formula	symmetry	method	mass density [g/cm³]	signed distance to the hull of all other phases (positive above) [meV atom⁻¹]	cohesive energy per atom [eV atom⁻¹]	DOS at the Fermi level [per eV per atom]
Ba5SbTe2I2	C2/m	r2SCAN+rVV10	5.07	6	4.03	0.29